Calculated properties

- amorphous Sb16Te64Se20: r2SCAN+rVV10 (remark: a learned potential made the glass; this method failed its lab check; its conductivities tend to be low) vibrational thermal conductivity at 600 K in the Allen–Feldman model 0.152 W/m-K
- amorphous Si0.81Zr0.19O0.528N0.981: r2SCAN+rVV10 (remark: a learned potential made the glass; this method failed its lab check; its conductivities tend to be low) vibrational thermal conductivity at 600 K in the Allen–Feldman model 1.27 W/m-K
- amorphous Si0.76La0.24O0.788N0.728: r2SCAN+rVV10 (remark: a learned potential made the glass; this method failed its lab check; its conductivities tend to be low) vibrational thermal conductivity at 600 K in the Allen–Feldman model 0.951 W/m-K
- amorphous La53Al29Sr18 oxynitride with 16% N: r2SCAN+rVV10 (remark: a learned potential made the glass; this method failed its lab check; its conductivities tend to be low) vibrational thermal conductivity at 600 K in the Allen–Feldman model 0.777 W/m-K
- amorphous In56Sn37Ge7 oxide: r2SCAN+rVV10 (remark: a learned potential made the glass; this method failed its lab check; its conductivities tend to be low) vibrational thermal conductivity at 600 K in the Allen–Feldman model 0.892 W/m-K
- amorphous 27.9Sc2O3·27.1Al2O3·45HfO2: r2SCAN+rVV10 (remark: a learned potential made the glass; this method failed its lab check; its conductivities tend to be low) vibrational thermal conductivity at 600 K in the Allen–Feldman model 1.22 W/m-K
- amorphous Ge32Se43S25: r2SCAN+rVV10 (remark: a learned potential made the glass; this method failed its lab check; its conductivities tend to be low) vibrational thermal conductivity at 600 K in the Allen–Feldman model 0.157 W/m-K
- amorphous Ag5Sb45Se50: r2SCAN+rVV10 (remark: a learned potential made the glass; this method failed its lab check; its conductivities tend to be low) vibrational thermal conductivity at 100 K in the Allen–Feldman model 0.153 W/m-K, vibrational thermal conductivity at 150 K in the Allen–Feldman model 0.162 W/m-K, vibrational thermal conductivity at 200 K in the Allen–Feldman model 0.166 W/m-K, vibrational thermal conductivity at 250 K in the Allen–Feldman model 0.168 W/m-K, vibrational thermal conductivity at 400 K in the Allen–Feldman model 0.170 W/m-K, vibrational thermal conductivity at 500 K in the Allen–Feldman model 0.171 W/m-K